Computed values

* AgMnCl4 (space group C2/c): r2SCAN+U+rVV10 geometric thickness of one layer (without vdW radii) 2.81 angstrom, d_interlayer (bulk) 5.61 angstrom, distance of closest approach between atoms of different layers 3.49 angstrom
* SiSe2 (silicon diselenide) (space group #140), B substitutional on Si (BSi): r2SCAN+rVV10 with HSE06 band edges number of unpaired electrons per defect of charge 0 1, number of unpaired electrons per defect of charge -1 0.00
* CdZn3S4 (space group #215), Zn monovacancy (VZn): r2SCAN with HSE06 band edges zero-phonon energy for electron capture at a centre of charge -1 1.72 eV, reorganisation energy λ for electron capture by a centre of charge -1 0.45 eV, average phonon energy ⟨ħω⟩ for electron trapping at a defect of charge -1 23 meV, lower bound on the Huang–Rhys factor S for electron capture in charge state -1 19.9, configuration-coordinate crossing-point barrier for electron capture by the -1 charge state 0.91 eV, vertical emission energy for radiative electron capture by the -1 state 1.28 eV
* EuTl3 (space group #221), vacancy-mediated Tl self-diffusion, path: the easiest: r2SCAN on a learned potential's paths Em 0.35 eV